DFT results

* Ru(C5H7O2)2 adsorbed on the (10-15) facet of Ru, acac: acetylacetonate: rev-vdW-DF2 (remark: this method missed its lab check) formation energy (against Ru(s), CH4(g), H2O(g) and H2(g)) 6.90 eV
* Cp adsorbed on Mo(111): rev-vdW-DF2 (remark: this method missed its lab check) formation energy (against CH4(g) and H2(g)) 3.61 eV
* amorphous InGaZnO4 (quenching rate = 270 K/ps) containing one interstitial O2 molecule, at a site beside a void where it rests at charge 0 as a triplet O2 molecule, with O bonded to no metal, and O bonded to In at 2.52 Å, Fermi level at the conduction band minimum, against O2 gas: DD-PBE0 (remark: a learned potential made the glass; not checked against measurements, and a related check on crystals missed; without dispersion; one site in one model) formation energy (charge 0) 0.91 eV, formation energy (charge -1) -0.19 eV, formation energy (charge -2) -0.76 eV